HfPt<sub>2</sub>Ga<sub>2</sub> (Pmmn, orthorhombic) / DFT (r2SCAN) / shortest Pt–Ga bond length 2.54 angstrom / shortest Hf–Pt bond length 2.64 angstrom
Cs<sub>3</sub>TlNp<sub>3</sub>Se<sub>8</sub> (R-3m, rhombohedral) / r2SCAN+rVV10 / shortest Np–Se bond length 2.86 angstrom / shortest Tl–Se bond length 3.02 angstrom / shortest Cs–Se bond length 3.58 angstrom
K<sub>2</sub>Ga<sub>2</sub>As<sub>2</sub>O<sub>7</sub> (P-3m1, trigonal) / DFT (r2SCAN) / shortest Ga–O bond length 1.76 angstrom / shortest As–O bond length 1.78 angstrom / shortest K–O bond length 2.90 angstrom
Sr<sub>2</sub>Pt<sub>3</sub>Ge (R-3m, rhombohedral) / DFT (r2SCAN) / shortest Pt–Ge bond length 2.69 angstrom / shortest Sr–Pt bond length 3.14 angstrom